[DFT (r2SCAN)] V3S4 [C2/m], (010) surface, 7.9 Å film (remark: not the ground state; doubtful): average nearest-neighbor distance = 2.305 angstrom, height difference between the highest and lowest nuclei in the film = 7.545 angstrom, closest atom–atom distance = 2.239 angstrom
[hybrid DFT (HSE06)] Ta4Nb2TiC7 [Cm]: N(E) within ~0.4 eV of EF = 0.291 states/eV per atom
[TM] Pb2HgS2I2 [C2/m] (remark: doubtful: it includes the strain energy of another functional's geometry): heat of formation = -0.59 eV atom⁻¹
[hybrid DFT (HSE06)] (110)-oriented IrRhIn2 surface [Fm-3m], film 6.8 angstroms in thickness (remark: doubtful): N(E) within ~0.2 eV of EF = 0.403 states/eV per atom